We ran r2SCAN meta-GGA on monoclinic NbTi3O8 (#12) (-2.4% (100) biaxial strain) and found that its lattice parameter a is 9.599 angstrom, its b is 5.828 angstrom, its c-axis length is 4.552 angstrom, its theoretical density is 4.753 g/cm³, its mean NN distance is 1.959 angstrom and its shortest Nb–neighbor distance in the first coordination shell is 1.981 angstrom.